First-principles data

P21/c ZrO$_{2}$ with 3.12% of the cations replaced by Sr, charge-balanced by O vacancies at 1.56% site concentration, coherent with the (001) plane of the polar phase at +3% biaxial strain, in its own most stable orientation, one SQS supercell (Zr$_{31}$SrO$_{63}$) by HSE06 on r2SCAN+rVV10 geometries (remark: not checked against measurements) -> ΔE$_{HOMO}$ relative to the polar Pca2_1 film, aligned at the anions -0.03 eV, conduction band minimum relative to that of the polar Pca21 film (aligned at the anions) 0.27 eV
non-polar orthorhombic (Pbcn) Hf0.5Zr0.5O2 with Ti on 6.25% of the cation sites, clamped to the polar phase's (001) plane at 0% biaxial strain, in its own lowest orientation, one quasi-random Hf15Zr15Ti2O64 cell by HSE06 on r2SCAN+rVV10 geometries (remark: not checked against measurements) -> ΔE$_{HOMO}$ relative to the polar Pca2_1 film, aligned at the anions -0.33 eV, conduction band minimum relative to that of the polar Pca21 film (aligned at the anions) 0.12 eV
antipolar orthorhombic (Pbca) Hf0.5Zr0.5O2 with Gd on 6.25% of the cation sites and compensating vacancies on 1.56% of the O sites, clamped to the polar phase's (001) plane at -2% biaxial strain, in its own lowest orientation, one quasi-random Hf15Zr15Gd2O63 cell by HSE06 on r2SCAN+rVV10 geometries (remark: not checked against measurements; 4f levels left out) -> ΔE$_{HOMO}$ relative to the polar Pca2_1 film, aligned at the anions -0.13 eV, conduction band minimum relative to that of the polar Pca21 film (aligned at the anions) 0.03 eV
P21/c HfO$_{2}$ with 3.12% of the cations replaced by Ba, charge-balanced by O vacancies at 1.56% site concentration, coherent with the (111) plane of the polar phase at -1% biaxial strain, in its own most stable orientation, one SQS supercell (Hf$_{31}$BaO$_{63}$) by HSE06 on r2SCAN+rVV10 geometries (remark: not checked against measurements) -> ΔE$_{HOMO}$ relative to the polar Pca2_1 film, aligned at the anions 0.00 eV, conduction band minimum relative to that of the polar Pca21 film (aligned at the anions) 0.08 eV
polar orthorhombic (Pca21) HfO2 with Ca on 3.12% of the cation sites and compensating vacancies on 1.56% of the O sites, clamped to the polar phase's (001) plane at 0% biaxial strain, in its own lowest orientation, one quasi-random Hf31CaO63 cell by HSE06 on r2SCAN+rVV10 geometries (remark: not checked against measurements) -> ΔE$_{HOMO}$ relative to the polar Pca2_1 film, aligned at the anions 0.00 eV, conduction band minimum relative to that of the polar Pca21 film (aligned at the anions) 0.00 eV
antipolar orthorhombic (Pbca) ZrO2 with Al on 6.25% of the cation sites and compensating vacancies on 1.56% of the O sites, clamped to the polar phase's (111) plane at 0% biaxial strain, in its own lowest orientation, one quasi-random Zr30Al2O63 cell by HSE06 on r2SCAN+rVV10 geometries (remark: not checked against measurements) -> ΔE$_{HOMO}$ relative to the polar Pca2_1 film, aligned at the anions -0.02 eV, conduction band minimum relative to that of the polar Pca21 film (aligned at the anions) 0.08 eV
Si:Hf$_{0.5}$Zr$_{0.5}$O$_{2}$ in the antipolar Pbca phase, 6.25 cation% Si, coherent with the (001) plane of the polar phase at -2% biaxial strain, in its own most stable orientation, one SQS supercell (Hf$_{15}$Zr$_{15}$Si$_{2}$O$_{64}$) by HSE06 on r2SCAN+rVV10 geometries (remark: not checked against measurements) -> ΔE$_{HOMO}$ relative to the polar Pca2_1 film, aligned at the anions 0.04 eV, conduction band minimum relative to that of the polar Pca21 film (aligned at the anions) -0.20 eV
Ca:Hf$_{0.5}$Zr$_{0.5}$O$_{2}$ in the antipolar Pbca phase, 3.12 cation% Ca, with compensating V_O on 1.56% of O sites, coherent with the (111) plane of the polar phase at -2% biaxial strain, in its own most stable orientation, one SQS supercell (Zr$_{16}$Hf$_{15}$CaO$_{63}$) by HSE06 on r2SCAN+rVV10 geometries (remark: not checked against measurements) -> ΔE$_{HOMO}$ relative to the polar Pca2_1 film, aligned at the anions -0.14 eV, conduction band minimum relative to that of the polar Pca21 film (aligned at the anions) 0.16 eV